Tl2MnZr2Se6 (space group C2/m) by r2SCAN+rVV10 => electron effective mass m* 0.94 m_e